When the adsorbed product of the step O-Sn(NMe2)3* + H2O → O-Sn(NMe2)2(OH)* + HNMe2 (earlier: Sn(NMe2)4 binds at O-H and loses NMe2 as HNMe2) on hydroxylated α-cristobalite SiO₂(101) (single silanols, 4.9 OH/nm²) (at a coverage of 0.61/nm²) is calculated with r²SCAN on r²SCAN+rVV10 geometries (remark: the product may have lower forms), the ΔE_vac relative to the adsorbate-free surface is -0.60 eV.